Compound & Space group & Functional & Result \\
\hline
triclinic C₁₆H₁₅FN₂O₄ & P-1, no. 2 & r2SCAN+rVV10 & shortest H–N bond length 1.01 Å; shortest C–H bond length 1.08 Å; shortest C–N bond length 1.16 Å; shortest C–O bond length 1.20 Å; shortest C–F bond length 1.35 Å; C–C nearest-neighbor distance 1.38 Å \\
tetragonal BaPdAgSb₂ & P4/nmm, no. 129 & r2SCAN+rVV10 & shortest Pd–Sb bond length 2.68 Å; shortest Ag–Sb bond length 2.86 Å; shortest Ba–Sb bond length 3.60 Å \\
orthorhombic Pt₃In₂Bi & Cmcm, no. 63 & r2SCAN & shortest Pt–In bond length 2.74 Å; shortest Pt–Bi bond length 2.77 Å; Pt–Pt nearest-neighbor distance 2.77 Å \\
tetragonal MgZr₃Co₂ & P4/mmm, no. 123 & r2SCAN & shortest Zr–Co bond length 2.77 Å; shortest Mg–Zr bond length 3.14 Å \\